4H-SiC (P63mc), O interstitial adjacent to a S substitutional on C, 4H polytype, charge +1, spin 1/2, on the quasi-cubic site of C, about C1 symmetry, nucleus: C with 4 Si at 1.87 to 1.89 Å, 2.75 Å from the atom with the most spin by r²SCAN on HSE06 geometries (remark: this charge is never the stable one; in a test radical the isotropic part was over 25% off the all-electron value) => isotropic ¹³C hyperfine coupling a 25.7 MHz, axial ¹³C hyperfine coupling b (A∥ = a + 2b) 4.69 MHz
cubic diamond (C), Se at a substitutional site, charge -1, spin 1/2, about Cs symmetry, nucleus: C with 4 C at 1.53 to 1.57 Å, 3.07 Å from the atom with the most spin, mean of 2 alike by HSE06 (remark: this charge is never the stable one; probably depends on the cell's size) => isotropic ¹³C hyperfine coupling a 32.0 MHz, axial ¹³C hyperfine coupling b (A∥ = a + 2b) 0.83 MHz, net spin on the atom (in its Voronoi cell) 0.010 electrons, net s spin on the atom (in its PAW sphere) 0.004 electrons, net p spin on the atom (in its PAW sphere) 0.003 electrons